According to DFT (r2SCAN), MnRh2Se4 (C2/m) (on the lattice of CoRh2Se4) has a D(E) averaged from about 0.2 eV below to about 0.2 eV above EF of 0.126 states/eV per atom, a spin polarization near the Fermi level of -1.23 % and a maximum local spin moment of 4.176 μ_B.
According to DFT (LDA), B20 CrGe (P213) (+1.5% uniaxial strain along [111], other dimensions held) has a D(E) averaged from about 0.2 eV below to about 0.2 eV above EF of 0.937 states/eV per atom, a spin polarization near the Fermi level of 37.99 % and a maximum local spin moment of 0.995 μ_B.